First-principles data

Q: What does DD-r²SCAN give for a Re substitutional on Si in alpha-quartz SiO2 in P3_221, trigonal (net spin 2 μB at charge +1 and 1 μB at charge 0) (remark: such barriers missed their lab check, and real ones can be far lower)?
A: The Marcus capture barrier (electron capture at charge +1) is 2.17 eV.